DFT results

r2SCAN+rVV10 on rescaled rev-vdW-DF2 geometries run on In_Mo in Mo(100) (site depth 3.0 Å) (remark: the same calculation in rev-vdW-DF2 missed its lab check on pure metals) finished: ΔE for host + InH₃(g) → host with In in place of one Mo + 3/2 H₂(g) + Mo(s) = -1.21 eV, E_seg (vs. equivalent site 4.6 Å deep, negative when this site is preferred) = -0.42 eV
rev-vdW-DF2 run on Zr substituting for one Sc atom at a depth of 0.2 Å in Al/Sc-terminated Al₃Sc(111) (remark: this method missed its lab check on pure metals) finished: reaction energy ΔE for host + Zr(s) → Zr-substituted host + Sc(s) = -0.20 eV, E_seg (vs. equivalent site 4.9 Å deep, negative when this site is preferred) = -0.03 eV
r2SCAN+rVV10 on rescaled rev-vdW-DF2 geometries run on single Ge_Si defect 6.1 Å beneath the Si-terminated CoSi₂(111) surface (remark: the same calculation in rev-vdW-DF2 missed its lab check on pure metals; the thin clean slab is slightly more stable with its upper planes slid) finished: reaction energy ΔE for host + Ge(s) → Ge-substituted host + Si(s) = 0.72 eV
BEEF-vdW on rescaled rev-vdW-DF2 geometries run on one Zr atom in Rh(111) (substitutional site, top surface layer) (remark: the same calculation in rev-vdW-DF2 missed its lab check on pure metals) finished: reaction energy ΔE for host + Zr(s) → Zr-substituted host + Rh(s) = -2.41 eV, E_seg (vs. equivalent site 4.3 Å deep, negative when this site is preferred) = -0.21 eV